1. dipalladium silicide (P-62m), diffusion of interstitial iridium: optB86b-vdW on r²SCAN geometries (remark: not checked against measurements) energy of the true interstitial above the lowest form, where it takes a host atom's site 0.26 eV